{"formula": "Hf2TaSe3Te3", "sg": "P3m1", "case": "neutral Se-on-Te antisite (site 3 of 3), 36-atom cell", "xc": "HSE06+D3(BJ)", "near-Fermi-level density of states (DOS, window half-width ≈ 0.4 eV) [states/eV per atom]": 0.282}
{"formula": "Zr6PdIn", "sg": "I4/mmm, no. 139", "xc": "WC", "remark": "doubtful: it includes the strain energy of another functional's geometry", "E_form [eV/atom]": -0.24}
{"formula": "CuZnHgBSe4", "sg": "C2, no. 5", "xc": "r2SCAN", "remark": "doubtful: the cell and its end members may not have kept one structure", "alloy formation enthalpy from the I-4 parent compounds CuHg2BSe4 and CuZn2BSe4 [meV/atom]": -11.67}
{"formula": "MgZn3S2Te2", "sg": "P3m1", "case": "neutral Te vacancy (site 2 of 4), 48-atom cell, from the pure elements", "xc": "PBEsol", "ΔEf [eV]": 2.09}